RuPb2 [I4/mcm, no. 140] by HISS → near-Fermi-level density of states (DOS, window half-width ≈ 0.4 eV) 0.475 states/eV per atom, modulus of rigidity (Hill average) 45.77 GPa, Young's modulus E in the Hill approximation 120.4 GPa, elastic stiffness constant C11 191.3 GPa, elastic stiffness constant C12 81.81 GPa, elastic stiffness constant C13 65.74 GPa
Ta2Co3 [Fdd2, no. 43] by HSE06 hybrid DFT (remark: doubtful: it includes the strain energy of another functional's geometry) → ΔHf 0.21 eV per atom
HfNiGe [F-43m], (110) surface, 6.1 Å film by r2SCAN meta-GGA → γ_surf 2.38 J/m²
Sr2InRh3Sn4 [P-4m2, no. 115], In_Sn^{0} center (site 2 of 3), 30-atom cell by r2SCAN+SOC → near-Fermi-level density of states (DOS, window half-width ≈ 0.4 eV) 0.583 states/eV per atom